InGaPSb [R3m], +2.25% uniaxial strain along [0001] | r2SCAN | density of states within about 0.2 eV of the Fermi energy: 0.134 states/eV per atom
θ-Al2O3 [C2/m, no. 12] | AM05 | directional harmonic mean hole mass ⟨1/mh*⟩⁻¹: 3.759 mₑ
Cu2AuIn [F-43m, no. 216] | SevenNet-l3i5 (machine-learned potential) (remark: without LO-TO splitting) | highest optical phonon frequency at Γ: 141 cm^-1
BiVO4 [P2/m, no. 10] | PBE | wavenumber of the lowest-lying optical phonon at the Brillouin zone centre (negative if imaginary): -437.7 cm^-1
CoAl4 [I4/m, no. 87], uniaxial [001] strain of +1.6% | revTPSS | density of states within about 0.2 eV of the Fermi energy: 0.461 states/eV per atom
AgNiF4 [Cmmm] | PBE+U | largest local spin magnetic moment μ_spin: 1.686 μB
CdZnSe2 [P3m1], on the lattice of CdZnS2 | LDA | directional harmonic mean hole mass ⟨1/mh*⟩⁻¹: 0.256 mₑ
ZrS2 [Fm-3m, no. 225] | vdW-DF-cx | mean Fermi velocity ⟨vF⟩: 3.263 10⁵ m/s
Ta2NbGe6 [C222, no. 21] | rSCAN | density of states within about 0.2 eV of the Fermi energy: 0.359 states/eV per atom
Al2AsP [P3m1], -1.5% biaxial strain in the (10-10) plane | PBE | calculated bandgap: 1.50 eV
Si7C [P-43m, no. 215], -4.5% (001) biaxial strain, out-of-plane dimension fixed | r2SCAN | mean nearest-neighbour distance: 2.062 Å | smallest first-neighbour distance of carbon: 1.944 Å | longest C–neighbour distance in the first coordination sphere: 1.944 Å
Li16TaNbP8O [R3, no. 146], +1.5% (0001) biaxial strain, out-of-plane dimension fixed | HSE06@PBE | calculated Eg (direct): 2.605 eV
Ga4PAs2Sb [Amm2] | PET-OMat-S (machine-learned potential) | average volume per atom: 24.6 A^3/atom
Pt3PdGeSi3 [Pm], +0.5% biaxial strain in the (010) plane | rev-vdW-DF2 | average volume per atom: 15.8 A^3/atom
CdRuP2 [R3m, no. 160] | rSCAN (remark: doubtful: the average over energy may be far from the value at the Fermi level itself, and can even change the other way) | density of states within about 0.2 eV of the Fermi energy: 0.781 states/eV per atom
zinc blende SnC [F-43m, no. 216] | r2SCAN | formation enthalpy: 0.70 eV per atom